{"compound": "wz-Al0.75Sc0.25N with a cation-site Y concentration of 4.17%", "system": "no applied stress, one quasirandom Al34Sc12Y2N48 supercell, single-domain homogeneous reversal by way of the h-BN-type structure", "method": "r²SCAN+rVV10", "volume per cation site (TS) [Å³]": 21.89, "c/a (TS)": 1.274, "calculated band gap (at the transition state) [eV]": 2.16}
{"compound": "HfO2:Mg (Pca2₁, 3.12% cation-site substitution, 1.56% of O sites vacant for charge balance)", "system": "(111) film, -1% biaxial strain, Hf31MgO63 SQS cell, homogeneous polarization switching with polar and spacer layers interchanged", "method": "r²SCAN+rVV10", "remark": "another path to the same state is lower", "volume per cation site (TS) [Å³]": 34.15, "calculated band gap (at the transition state) [eV]": 4.49}
{"compound": "vacancy-compensated La-doped ZrO2 (monoclinic, P21/c) with 12.5% La on cation sites and 3.12% vacancies on O sites", "system": "epitaxially strained to the (111) plane of the polar phase at +2% biaxial strain, in its own lowest-energy orientation, single Zr28La4O62 SQS", "method": "r²SCAN+rVV10", "unit-cell volume per cation site [Å³]": 35.47, "(σ_xx + σ_yy)/2 with z along the plane normal, tensile positive [GPa]": -1.5}
{"compound": "wurtzite AlN with Zn on 4.17% of the cation sites and Zr on 4.17% of the cation sites", "system": "stress-free, one quasi-random Al44Zn2Zr2N48 cell", "method": "r²SCAN+rVV10", "unit-cell volume per cation site [Å³]": 21.23, "c/a": 1.595, "⟨u⟩": 0.3827}